Calculated properties

With hybrid DFT (HSE06), we obtain for the (11-20) face of KNaCd2Sb2 [P-3m1] (4.8 Å thick) an E_surf of 0.32 J m-2.